First-principles data

We ran LDA+SOC on BeZnSeTe in No. 156 and found that its hole mass (harmonic mean over directions) is 0.234 m_e.
When ZnSiS<sub>3</sub> in No. 9 (+1.5% [001] uniaxial strain) is calculated with DFT (PBE) (remark: doubtful), the hole mass (harmonic mean over directions) is 1.514 m_e.
When ordered Ge<sub>0.125</sub>Si<sub>0.875</sub>C in No. 156 (-1% [0001] uniaxial strain) is calculated with r2SCAN meta-GGA, the hole mass (harmonic mean over directions) is 0.632 m_e, the energy relative to the unstrained cell is 1.837 meV/atom and the uniaxial stress, positive in tension is -5.620 GPa.
We ran DFT (PBE) on Ga<sub>3</sub>ScO<sub>6</sub> (gallium scandium oxide) in No. 146 (with the lattice vectors of Ga<sub>3</sub>AlO<sub>6</sub>) and found that its hole mass (harmonic mean over directions) is 2.033 m_e, its shear modulus (Hill average) is 94.33 GPa, its Young's modulus (Hill average) is 252.7 GPa, its elastic constant C11 is 420.8 GPa and its elastic constant C12 is 232.1 GPa.